Calculated properties

1. MnFe₇(100) surface (Cmmm, No. 65), 4.2 Å thick film: DFT (PBEsol) (remark: doubtful) vacuum work function 3.97 eV
2. BaAuSn (Imm2), (100) surface, 9.9 Å film: DFT (PBEsol) vacuum work function 3.12 eV
3. Pd2Au6Al (C2/m), (100) surface, 21.1 Å film: hybrid DFT (HSE06) vacuum work function 4.85 eV
4. La₃FeAl₃Si₂(10-10) surface (P-62m, No. 189), 18.3 Å thick film: hybrid DFT (HSE06) vacuum work function 2.96 eV
5. U2N2Te (I4/mmm), (101) surface, 7.3 Å film: DFT (LDA) vacuum work function 2.42 eV
6. LiCrBr4, neutral Cr-on-Li antisite in a sheet, 36-atom cell: optPBE-vdW vacuum work function 5.36 eV
7. Ca₂PdAl₃(10-10) surface (P6₃/mmc, No. 194), 4.8 Å thick film: vdW-DF3-opt2 vacuum work function 3.33 eV
8. La₂PTe(11-20) surface (R3m, No. 160), 12.7 Å thick film: r²SCAN+SOC vacuum work function 2.74 eV